r2SCAN with HSE06's shift run on amorphous Ge38Si27Te35 (at.%) (remark: a learned potential made the glass) finished: optical constant n at 1550 nm = 4.211
r2SCAN with HSE06's shift run on amorphous Si0.9Y0.1O0.82N0.75 (remark: a learned potential made the glass) finished: theoretical Tauc gap = 4.95 eV, optical constant n at 633 nm = 1.789
r²SCAN run on amorphous Si56Zr24Al20 oxynitride with 10% N (remark: a learned potential made the glass) finished: static k value = 7.76
r²SCAN run on amorphous Ta2O5–GeO2–Bi2O3 (63 mol% Ta2O5, 31.9 mol% GeO2, 5 mol% Bi2O3) (remark: a learned potential made the glass) finished: static k value = 14.9
r2SCAN with HSE06's shift run on amorphous Ge34As10Te28Se28 (at.%) (remark: a learned potential made the glass) finished: optical constant n at 1550 nm = 3.613
a learned potential run on amorphous As24Te19.8Se56.2 (at.%) finished: density (d) = 4.579 g cm⁻³, number density = 31.48 atoms/nm³, ⟨r⟩ = 2.267
r²SCAN run on amorphous ZrO2–BaO (52 mol% ZrO2, 48 mol% BaO) (remark: a learned potential made the glass) finished: static k value = 17.1
r²SCAN run on amorphous Ta35Ti35Al30 oxide (remark: a learned potential made the glass) finished: static k value = 17.1
r2SCAN+rVV10 run on amorphous Hf59La35Si6 oxide (remark: a learned potential made the glass) finished: mass per unit volume = 7.863 g cm⁻³, elastic modulus = 113 GPa, mean cation coordination number = 6.40, mean bond length ⟨d⟩ = 2.241 angstrom, per-atom formation energy = -3.72 eV/atom
r2SCAN+rVV10 run on amorphous Si65B20Mg15 oxide (remark: a learned potential made the glass) finished: mass per unit volume = 2.267 g cm⁻³, elastic modulus = 57.1 GPa, mean cation coordination number = 3.85, mean bond length ⟨d⟩ = 1.645 angstrom, per-atom formation energy = -2.87 eV/atom
r2SCAN+rVV10 run on amorphous HfO2–Al2O3–ZrO2–Ta2O5 (68.2 mol% HfO2, 9.1 mol% Al2O3, 18.2 mol% ZrO2, 4.5 mol% Ta2O5) (remark: a learned potential made the glass) finished: mass per unit volume = 7.887 g cm⁻³, elastic modulus = 145 GPa, mean cation coordination number = 6.07, mean bond length ⟨d⟩ = 2.066 angstrom, per-atom formation energy = -3.57 eV/atom
r²SCAN run on amorphous SiO2–MgO–Al2O3–ZrO2 (50.3 mol% SiO2, 24 mol% MgO, 9.3 mol% Al2O3, 16.4 mol% ZrO2) (remark: a learned potential made the glass) finished: static k value = 7.85
r²SCAN run on amorphous Si25Ag6Se69 (remark: a learned potential made the glass) finished: static k value = 10.3
r2SCAN+rVV10 run on amorphous ZrO2–SrO (82 mol% ZrO2, 18 mol% SrO) (remark: a learned potential made the glass) finished: mass per unit volume = 5.246 g cm⁻³, elastic modulus = 112 GPa, mean cation coordination number = 6.50, mean bond length ⟨d⟩ = 2.224 angstrom, per-atom formation energy = -3.62 eV/atom
r2SCAN with HSE06's shift run on amorphous C37H13N23Si27 (2.996 g/cc) (remark: a learned potential made the glass; this method failed a lab check: refractive index) finished: optical constant n at 633 nm = 2.474
r²SCAN run on amorphous Ge17Si29Te54 (at.%) (remark: a learned potential made the glass) finished: static k value = 14.5